Calculated properties

Compound, Symmetry, System, Method, Remark, Magnetic moment [μB per atom]
cesium indium chromium iodide (Cs2InCrI6), Fm-3m, "(110) facet, thickness t = 8.3 Å", DFT-HSE06, not the ground state, 0.30